Simulation summary

We ran rev-vdW-DF2//r2SCAN+rVV10 on H2 adsorbed on a full inhibitor layer of bis(dimethylamino)dimethylsilane (bound by SiMe2(NMe2)2 + H* → SiC4H12N* + C2H7N; 0.7 per nm²) on SiOCH, modeled as methylated amorphous SiO2 with 2.8 Si-CH3 and 1.4 OH per nm² (A = 1.45 nm² per cell) (remark: r2SCAN+rVV10 missed its lab check on layers' densities and losses; one patch of a glass that a learned potential made; the slab may have a lower form) and found that its molecular adsorption energy, E(surface + molecule) − E(surface) − E(molecule) is -0.06 eV. When a Mn atom occupying a Cu lattice site (Mn_Cu) in red copper oxide in No. 224 is calculated with r2SCAN, the Bader charge on Mn for defect charge state q = +1 is 1.18 e and the Bader charge on Mn for defect charge state q = 0 is 0.99 e. We ran r2SCAN+rVV10 on the reaction Mo(CO)5* + H2 → Mo(CO)4(H2)* + CO on amorphous WO3 with 4.1 OH per nm² (a model of tungsten's native oxide), carrying the product of Mo(CO)6 → Mo(CO)5* + CO (1.46 nm² cell) (remark: not checked against measurements; one patch of a glass that a learned potential made; the precursor's own reaction is doubtful; the reference surface relaxed to a lower form) and found that its reaction energy before product desorption, relative to the separated reactants is 0.76 eV, its E(separated products) − E(separated reactants) is 1.01 eV and its reaction energy for desorption of the gaseous product is 0.25 eV. We ran rev-vdW-DF2 on the dissociation step *CHCHCH → *C2H2 + *CH on the (100) facet of TiN terminated by both N and Ti (remark: this method missed its lab check) and found that its forward activation barrier from the adsorbed reactant is 1.73 eV. When a F atom occupying an O lattice site (F_O) in ordered Hf0.5Zr0.5O2 in No. 7 (polar orthorhombic phase, Hf and Zr in alternate (001) planes, charge 0, spin 1/2, on the O site with 1 Hf and 2 Zr at a mean 2.11 Å, about C1 symmetry, nucleus: O with 2 Hf at 2.13 to 2.18 Å and 2 Zr at 2.14 to 2.18 Å, 2.18 Å from the atom with the most spin) is calculated with r2SCAN on HSE06 geometries (remark: in a test radical the isotropic part was over 25% off the all-electron value), the a_iso(¹⁷O) is -6.54 MHz and the ¹⁷O anisotropic hfi parameter (A∥ − a)/2 is -6.34 MHz. When the reaction [C2H3O2]* + Mo(NtBu)2(NMe2)2 → NMe2* + [C2H3O2]Mo(NtBu)2(NMe2)* (Mo(NtBu)2(NMe2)2 = bis(tert-butylimido)bis(dimethylamido)molybdenum) at a full inhibitor layer of acetic acid (bound by AcOH → C2H3O2* + ½ H2; 7.4 per nm²), less one molecule per cell, on bare W(110) (1.48 nm² cell, gas at 10 Pa) is calculated with transition-state theory on r2SCAN+rVV10 (remark: not checked against measurements; from a constrained structure, not a true saddle; with estimated vibrations), the log10 of the forward prefactor in s⁻¹ at 250 °C, with the adsorbed state as the initial state is 9.3 and the log10[k(250 °C)/s⁻¹] for the adsorbed precursor state reacting is -37.6. When Mg-doped wurtzite ZnO with Mg on 16.7% of cation sites ((0001) film with εxx = εyy = -2% in the film plane, one Zn40Mg8O48 SQS supercell, all dipoles reversed together via the layered hexagonal structure) is calculated with r2SCAN (remark: not checked against measurements), the energy barrier for polarization reversal is 334.0 meV per formula unit and the E_reversed − E_initial (dopants fixed in place) is -0.1 meV per formula unit. We ran r2SCAN on r2SCAN+rVV10 geometries on a C atom (in C6H18N3Si; bonded to 3 H and N; one of 6 alike) of reacted SiH(NMe2)3 (split into C6H18N3Si (on Si) and H (on Ni)) on bare NiSi (010) substrate (Pnma axes, b < a, c) (areal coverage of 0.89 per square nanometer) (remark: the thin slab distorts; the surface is metastable, as it has a lower form; other products may be lower) and found that its C Bader charge (ground state) is 0.30 e and its initial-state ΔBE(C 1s) range across like atoms (max − min) is 0.68 eV. We ran PBE0-D3(BJ)//ωB97X-D3(BJ) on the unimolecular gas-phase decomposition of Au(N2) to Au + N2 (remark: not checked against measurements) and found that its bond strength (BDE, 0 K) is 0.03 eV. When an isolated pair of neutral Si and Cu atoms (lowest electronic state found, relative to the separate atoms) is calculated with scalar-relativistic CCSD(T) (remark: not checked against measurements), the pair interaction energy at an interatomic distance of 1.1 Å is 33.45 eV, the pair interaction energy at an interatomic distance of 1.2 Å is 20.93 eV, the pair interaction energy at an interatomic distance of 1.3 Å is 12.98 eV, the pair interaction energy at an interatomic distance of 1.4 Å is 7.767 eV, the pair interaction energy at an interatomic distance of 1.5 Å is 4.116 eV and the pair interaction energy at an interatomic distance of 1.6 Å is 1.641 eV. We ran r2SCAN+rVV10 on r2SCAN geometries on an extra In atom in silicon-rich hydrogenated amorphous silicon nitride (SiN:H) with 13% H (mean over cells' lowest sites) (remark: not checked against measurements; the glass is a bond-switching model; charge or spin leaves the guest in some cells) and found that its charge-state transition level (+1/0) referenced to the VBM is 1.73 eV. We ran r2SCAN ΔSCF on r2SCAN+rVV10 geometries on a surface O atom (bonded to H and 2 Al; donating an H bond to Cl; 2.5 Å below the adsorbate-free surface's top heavy atom) beside intact adsorbed HfCl4 on amorphous Al2O3 bearing 7.2 OH groups per square nanometer (areal coverage of 0.90 per square nanometer) (remark: its lab check passed, but had no case like this; one small patch, and a learned potential made the glass; the surface is metastable, as it has a lower form; a bond of the surface opens) and found that its EB(O 1s) (adsorbate-free surface E_vac = 0, calibrated to one experimental line) is 538.24 eV, its O 1s core-level shift with respect to the substrate line is 2.20 eV, its initial-state part of BE(O 1s) − BE(substrate O 1s) is 1.59 eV and its relaxation contribution to the O 1s chemical shift with respect to the substrate peak is 0.61 eV. When a Cr atom (bonded to 6 C) of gaseous hexacarbonylchromium (Cr(CO)6) (isolated molecule) is calculated with r2SCAN+rVV10, the d(Cr–C) is 1.89 Å. We ran HSE06 ΔSCF on r2SCAN geometries on an interstitial N atom (N_i) in monoclinic hafnium(IV) oxide in No. 14 (charge -1, on the O site with 3 Hf at 2.04 to 2.14 Å, atom: Hf with 1 N at 2.09 Å and 7 O at 2.10 to 2.30 Å, 2.1 Å from the defect) (remark: such values missed their lab check, which had only other elements; the frozen core may make Hf's shifts 10 to 20% too large) and found that its binding-energy shift of the Hf 4f photoemission peak from its position in the defect-free material is -0.56 eV. We ran RPBE//rev-vdW-DF2 on the elementary step SiHI* → SiH* + I* at the Co/Si-terminated (100) surface of CoSi (remark: a bond is so stretched that an adsorbate may be little more than its pieces) and found that its forward activation barrier from the adsorbed reactant is 0.21 eV. We ran ωB97X-D3(BJ) on the gas-phase reaction CH3CH2SH + Si(NH2)4 → NH3 + Si(NH2)3(SCH2CH3) (second reactant: a molecular model of an amino group; surface modeled: silicon nitride) and found that its H–S bond distance (reacting bond, first reactant) is 1.34 Å, its Mayer bond order (MBO) of the reactive H–S bond in the first reactant is 0.97, its d(Si–N) of the reacting bond in the second reactant is 1.72 Å, its Si–N Mayer bond order in the second reactant (reacting bond) is 1.18 and its Hirshfeld charge of the silicon atom in the second reactant is 0.46 e. When the reaction Si-N + NH3 → Si-NH2 + H-N of one molecule with one Si-N bond in amorphous-phase Si2N2O (3-bond average, typical sites) is calculated with rev-vdW-DF2 on r2SCAN+rVV10 geometries (remark: barely checked against measurements; a learned potential made the glass; probably about 0.2 eV too low, to judge by coupled cluster on molecules; at some sites the attacked bond doesn't fully break; at some sites a higher saddle may lie on the way), the transition-state energy relative to the gas-phase molecule and pristine glass is 2.67 eV. We ran r2SCAN + Landauer transport on N solute at the (11-22)[1-100] STGB in hcp Ru (interstitial, 4.23 solute atoms/nm²) (remark: this method missed its lab check on pure metals' clean boundaries; may not be converged) and found that its added area-specific resistance vs. the undoped boundary is 0.15 fΩ m², its resistance-area product is 0.542 fΩ m², its R̄ is 47.6 % and its area-normalized Landauer conductance is 0.8784 ×10¹⁵ S/m². We ran PBEsol on Si on Zr's site paired with one Zr vacancy in ZrSi in Cmcm (remark: the same calculation in r2SCAN missed its lab check on diffusion in compounds) and found that its effective defect formation energy in the stoichiometric compound at 300 °C is 5.22 eV. We ran r2SCAN + SOC + Boltzmann transport with a constant mean free path on LaAu in Pnma (r2SCAN structure, axes b < c < a) (remark: not checked against measurements) and found that its transverse ordinary magnetoresistance Δρ/ρ0 (three-axis mean, B × mean free path = 100 T·nm) is 4.4 %, its transverse ordinary magnetoresistance Δρ/ρ0 (three-axis mean, B × mean free path = 1000 T·nm) is 120 %, its longitudinal orbital MR (three-axis average, field × mean free path = 100 T nm) is 1.6 % and its longitudinal orbital MR (three-axis average, field × mean free path = 1000 T nm) is 27 %. We ran a mean-field microkinetic model on rev-vdW-DF2 (worse than guessing on published processes) on thermal ALD of Rh on Rh(111) from Rh(C2H4)2Cp, then CH3CH2I, then H2 (doses: 10 Pa for 2 s then 100 Pa for 10 s then 100 Pa for 10 s, with 5 s purges) (remark: this model missed its lab check; the model has no sink for the precursor's carbon, so any that stays limits growth; the precursor may go on decomposing, so the real window may end far lower; the film may be impure; by-products leave only because the model's crowding weakens their binding) and found that its T_min of the ALD window (scan range 50–400 °C) is 300 °C. We ran LAK on r2SCAN geometries on an O atom (bonded to 1 In, 1 Ga and 1 Zn; 3.15 Å from the defect) at interstitial H (charge -1; as H on metal; nearest metals Zn at 1.7 Å, In at 1.8 Å, In at 2.7 Å, Zn at 3.3 Å and In at 3.4 Å) in amorphous 1:3:6 indium-gallium-zinc oxide (remark: such values missed their lab check; a learned potential made the glass; usually not the lowest form at this charge) and found that its oxygen-17 quadrupolar coupling C_Q is 5.58 MHz. When the reaction Ir(acac)(CO)2* → Ir(acac)(CO)* + CO* on Ir(211) (acac: acetylacetonate) is calculated with RPBE//rev-vdW-DF2 (remark: the top lies below the separated reactants or products), the forward activation barrier from the adsorbed reactant is -0.01 eV and the energy of the activated complex relative to the reactant in the gas phase is -1.99 eV. We ran B3LYP-D4/C-PCM with no outer waters on aqueous [TiF7]³⁻ (pentagonal bipyramidal, singlet) and found that its shortest bond distance d(Ti–F) is 1.898 Å and its longest Ti–F bond is 1.997 Å.